Calculated properties

| Formula | Symmetry | Case | Theory | Remark | Formation energy relative to that of off-center O on Al's site [eV] |
|---|---|---|---|---|---|
| NiAl intermetallic | #221 | O at a vacancy of Ni near Ni on Al's site | RPBE | not checked against measurements | -1.19 |